DFT results

Within DFT (PBE), VTi2HfSe8 [P2/m] (remark: doubtful: the average over energy may be far from the value at the Fermi level itself, and can even change the other way) is found to have a density of states within about 0.4 eV of the Fermi level of 0.387 states/eV per atom.